Li6Ac2As3P (Cm)
functional: DFT-r2SCAN
remark: doubtful
effective mass of electrons: 0.34 m_e

Sc5SiTe5 (P-1), neutral Sc vacancy (site 2 of 3), 33-atom cell
functional: DFT-HSE06
density of states within about 0.4 eV of the Fermi energy: 0.086 states/eV per atom